{"compound": "AgAl5", "space_group": "P1", "method": "PBEsol", "remark": "doubtful", "density of states within about 0.2 eV of the Fermi level [states/eV per atom]": 0.373}